| Compound | Space group | Case | Method | Remark | Result | experiment |
|---|---|---|---|---|---|---|
| monoclinic Ba4SiGeTe8 | Pm | - | r2SCAN | - | cell volume per atom 39 Å³/atom | - |
| Ag2CuAl2 | Imm2 | neutral Al-on-Cu antisite, 35-atom cell | r²SCAN+SOC | - | density of states within about 0.4 eV of the Fermi energy 0.287 states/eV per atom | - |
| cubic V15Rh | Pm-3m | neutral vanadium vacancy (Vac_V) (site 1 of 4), 32-atom cell, Rh-rich | r2SCAN | - | defect formation energy 2.7 eV | - |
| tetragonal Ir3PtAl4 | P4/mmm | neutral interstitial hydrogen atom (H_i), 32-atom cell, from the pure elements | HSE06 | doubtful: it includes the strain energy of another functional's geometry | defect formation energy 1.3 eV | - |
| monoclinic Hf3SnSe6Te2 | Cm | freestanding sheet, 1 layer | rev-vdW-DF2 | doubtful | work function φ 5.6 eV | - |
| tetragonal SrCaRh2Ge2 | P4mm | germanium-site lead (Pb_Ge) (site 2 of 2), 12.5% Pb | HSE06 | - | density of states within about 0.4 eV of the Fermi energy 0.428 states/eV per atom | - |
| HgZnTe2 | Pmn21 | - | r2SCAN | - | calculated energy gap 0.5 eV | - |
| orthorhombic KLa2MnO5 | Immm | - | HSE06 | doubtful | calculated energy gap 1.0 eV | - |
| Ca2Pd9Bi | P4/mmm | Zn substituting for Pd (site 1 of 4), 1 in 18 | r²SCAN+SOC | - | substitutional energy -0.1 eV | - |
| monoclinic Pt3Cu2 | C2/m | - | MS1 | - | density of states within about 0.4 eV of the Fermi energy 0.775 states/eV per atom | - |
| cubic In3Se4 | Fd-3m | - | LDA | - | density of states within about 0.4 eV of the Fermi energy 0.307 states/eV per atom | - |
| rhombohedral Ga2Al2BAs5 | R3m | aluminum-site silicon (Si_Al) (site 2 of 2), 1 in 8 | HSE06 | doubtful: it includes the strain energy of another functional's geometry | substitutional energy 2.1 eV | - |
| monoclinic Ni6In2SnSb | P2 | indium-site lead (Pb_In) (site 2 of 2), 1 in 6 | optB88-vdW | doubtful: it includes the strain energy of another functional's geometry | substitutional energy 0.4 eV | - |
| tetragonal CaIrFeGe2(100) surface | I-4m2 | 6.1 Å film | SOGGA | - | density of states within about 0.2 eV of the Fermi energy 0.688 states/eV per atom; spin polarization near the Fermi level -31.39 %; largest single-site spin moment (m_max) 2.288 μ_B | - |
| rhombohedral CoPtNi3 | R3m | - | HSEsol | - | density of states within about 0.2 eV of the Fermi energy 0.334 states/eV per atom; spin polarization near the Fermi level -35.47 %; largest single-site spin moment (m_max) 2.011 μ_B | - |
| ω-Ti(10-11) surface | - | 11.4 Å film | r2SCAN | - | calculated energy gap 0.0 eV | bulk Ti (P63/mmc): band gap 0 eV (a metal, no gap) |